[rev-vdW-DF2] the reaction CH3C(O)2CHC(O)O* → CH3C(O)2CHCO* + O* on Rh(100): breaking C-O bond distance at the TS = 2.01 Å, rigid-slab imaginary frequency at the first-order saddle point, given as a positive number = 324 1/cm, Q_ads^TS (Bader, net) = -1.65 e, change in forward activation energy on including zero-point energy = -0.08 eV
[r2SCAN with a full core hole] a-InGaZnO (In:Ga:Zn = 1:2:1), O atom (neighbours Ga at 1.79 Å (which has 3 O), Ga at 1.87 Å (4 O), Zn at 2.01 Å (4 O); 3.62 Å from the defect) at an O vacancy (charge +2; the missing O was bonded to 1 In, 1 Ga and 1 Zn; nearest metals In at 2.1 Å, Zn at 2.3 Å, Ga at 2.6 Å, Ga at 3.7 Å and Ga at 3.9 Å) (remark: such values missed their lab check; a learned potential made the glass): shift in the O K-edge absorption threshold with respect to the same atom without the defect = -0.66 eV, defect-induced shift of the same atom's O K-edge absorption centroid = -0.28 eV
[r2SCAN-D4//ωB97X-D3(BJ)] gas-phase dissociative electron attachment e⁻ + Pt(CO)3(SMe2) → Pt(CO)2(SMe2)⁻ + CO (remark: not checked against measurements): 0 K thermochemical limit for the reaction = 0.21 eV
[rev-vdW-DF2] clean 2×1-reconstructed Si0.25Ge0.75(001) surface, band of the bend of SiH bonded to two Ge and Si (2 modes per cell) at the reacting site after the step PH3(g) → PH2* + H* (at the two atoms of one dimer (bare Si and bare Si)), computational cell 2.5 nm² in area (remark: the product may have lower forms): harmonic vibrational frequency (intensity-weighted average) = 578 1/cm
[detailed balance with unit sticking on optB88-vdW//rev-vdW-DF2] AlI3 on Al-terminated Ni2Al3(10-11) (remark: the same calculation in rev-vdW-DF2 missed its lab check on binding energies; some starts fell apart, so it may be short-lived): log10 k_des (s⁻¹) at 200 °C = -14.2, log10 k_des (s⁻¹) at 300 °C = -8.8, log10 k_des (s⁻¹) at 400 °C = -5.0
[r2SCAN+rVV10] AlN(10-10) with NH2 and H coadsorbed on all surface Al and N sites, respectively (one per site), reaction N-AlMeCl* + NH2 → N-AlMe(NH2)* + Cl (ligand's substitution by a radical; following N-H* + AlMe2Cl → N-AlMeCl* + CH4; the grafted Al is bonded to one N and one NH2 of the surface), simulation box cross-sectional area: 0.93 nm2: length of the newly formed Al–N bond in the product = 1.84 Å
[rev-vdW-DF2] elementary step SiCl4* → SiCl3* + Cl* on the Si termination of Mo3Si(110) at 14.8 nm⁻² F precoverage, slab area 1.35 × 10⁻¹⁴ cm² per cell (remark: this method missed its lab check on clean surfaces' barriers; the surface itself rearranges; the layer has a lower arrangement that the search missed; the barrier may be too high, as the path starts above the reactants' lowest state; the layer rearranges into a higher form than its reference, and a lower one may exist; may include a further rebuilding of the surface; no saddle was found on the path): energy barrier of the proposed pathway from the adsorbed reactant = 2.21 eV
[DD-r2SCAN] alpha-alumina, complex of substitutional Y on the Al site and substitutional N on the O site, lowest-energy structure taken separately for each charge (remark: the pair may not be bound; not checked against measurements): minimum principal component of the elastic dipole tensor, charge state -1, Fermi level at the valence band maximum (positive for expansion) = 14.9 eV, middle of the three eigenvalues of the elastic dipole P, charge state q = -1, Fermi level pinned at the VBM, P > 0 for expansion = 34.9 eV, highest elastic dipole principal value for the defect with charge -1, Fermi level at the top of the valence band (expansion positive) = 36.7 eV
[r2SCAN on PBEsol geometries] a-Ta48C12N40, quenched from the melt (remark: some light atoms bonded to each other; a learned potential made the glass): estimated proportion of the projected density of states (PDOS) at EF due to Ta = 87 %, estimated proportion of the projected density of states (PDOS) at EF due to C = 3 %, estimated proportion of the projected density of states (PDOS) at EF due to N = 10 %
[LAK on r2SCAN geometries] amorphous oxide of Ga and Zn in the atomic ratio 1:2, Ga atom (bonded to 4 O; 2.93 Å from the defect) at an O vacancy (charge +2; the missing O was bonded to 2 Ga and 1 Zn; nearest metals Zn at 2.8 Å, Ga at 2.9 Å, Ga at 3.0 Å, Zn at 3.0 Å and Ga at 3.3 Å) (remark: such values missed their lab check; a learned potential made the glass; includes a lasting rearrangement of the glass): ⁷¹Ga quadrupole coupling constant (C_Q) = 25.0 MHz
[RPBE on rescaled r2SCAN geometries] one additional Cl atom incorporated in an amorphous Ti35Al15N50 matrix, averaged over supercells, no ZPE correction (remark: not checked against measurements; the glass itself settled at a site, which makes this unsure; a cell of the glass isn't fully settled; a most stable site has a host atom moved to another place, and a lower one may have been missed; a site's energy may be too low, if the glass itself settled; a learned potential made the glass): energy of solution per solute atom at the most favorable site with respect to gas-phase Cl2 = -1.19 eV
[r2SCAN+rVV10] SiO2/Si0.5Ge0.5(001) strained to Si, Si dangling bond (backed by two Si and one Ge, a centre of the Pb family) near the interface, 0.9 Å into the Si0.5Ge0.5 from interface 1, total charge 0, reaction: Si-H + H2O → Si-OH + H2 (remark: one path at one site in one model; the reactants have a lower arrangement; not checked against measurements): Ea (forward) = 1.38 eV, energy difference between final and initial states, E_f − Ei = -0.46 eV
[harmonic transition-state theory on RPBE//rev-vdW-DF2] reaction Zr(CH3)2Cp2* → Zr(CH3)Cp2* + CH3* on Al-terminated D023-ZrAl3(110) (remark: the barrier may be too low, as DFT didn't follow the whole path; the barrier may be far too high, as the path may not begin at the reactant's lowest pose): log10(k_rev/s⁻¹) at 300 °C, per site at unit coverages = 4.3, log10 of the reactive sticking probability at 300 °C = -11.4
[r2SCAN + transition-state theory] H_i in a-In-Ga-Zn-O (In:Ga:Zn = 5:1:6), 162-atom supercell, sample 6 (remark: a learned potential made the glass; the activation energy is too high, to judge by measurements): common logarithm of the defect's diffusion coefficient in cm² s⁻¹, charge state +1, 100 °C = -14.0, common logarithm of the defect's diffusion coefficient in cm² s⁻¹, charge state +1, 200 °C = -11.6, common logarithm of the defect's diffusion coefficient in cm² s⁻¹, charge state +1, 300 °C = -9.9
[rev-vdW-DF2] SiHOC(CH3)(CHC(CH3)(O)) adsorbed on the Pt (111) facet: Si-H bond length of the adsorbed species = 1.49 Å
[r2SCAN on HSE06 geometries] BN (space group F-43m), Mg on B's site next to a vacancy of N, charge -1, spin 1/2, about Cs symmetry, nucleus: B with 4 N at 1.56 Å, 2.46 Å from the atom with the most spin: ¹¹B quadrupolar coupling constant CQ = -0.10 MHz, Voronoi atomic spin population ρ = 0.013 electrons